niobium tribromide (NbBr$_3$) in No. 193
functional: r2SCAN+rVV10
density: 4.74 g/cm³
energy above competing phases: 77 meV/atom
cohesive energy: 3.83 eV/atom

InAlTe2 in I4/mcm
functional: HSE06+D3
density: 5.86 g/cm³

Pd2Te in Cmcm
functional: vdW-DF-cx
density: 9.46 g/cm³
energy above competing phases: 92 meV/atom
states at Fermi level: 0.62 per eV per atom

lithium zinc antimonide (LiZnSb) in No. 216
functional: DFT-r2SCAN
density: 5.05 g/cm³
energy above competing phases: 6 meV/atom
cohesive energy: 2.31 eV/atom
expt.: LiZnSb (GaGeLi type, P63mc): density 5.222 g/cm³

Ba2PbTiO6 in R-3m
functional: DFT-r2SCAN
density: 7.34 g/cm³
energy above competing phases: 20 meV/atom
cohesive energy: 5.50 eV/atom

Li5NBr2 in Immm
functional: DFT-r2SCAN
density: 2.51 g/cm³
energy above competing phases: -18 meV/atom

dicalcium plumbide (Ca$_2$Pb) in No. 194
functional: r2SCAN+rVV10
density: 5.23 g/cm³
energy above competing phases: 14 meV/atom
cohesive energy: 3.21 eV/atom
states at Fermi level: 0.09 per eV per atom

cubic Laves phase YbPt$_2$
functional: r2SCAN+D4
density: 17.08 g/cm³
energy above competing phases: -141 meV/atom
states at Fermi level: 1.16 per eV per atom

LaCuGeTe$_2$Se in No. 63
functional: r2SCAN+rVV10
density: 6.68 g/cm³
energy above competing phases: 112 meV/atom
cohesive energy: 4.22 eV/atom

Cs$_3$LiAg$_2$Te$_3$ in No. 156
functional: r2SCAN+rVV10
density: 5.04 g/cm³
energy above competing phases: 18 meV/atom
cohesive energy: 2.90 eV/atom

barium thiocyanate (Ba(SCN)$_2$) in No. 12
functional: DFT-r2SCAN
density: 2.68 g/cm³
cohesive energy: 5.23 eV/atom

HfZrSn in No. 139
functional: DFT-r2SCAN
density: 9.53 g/cm³
cohesive energy: 5.55 eV/atom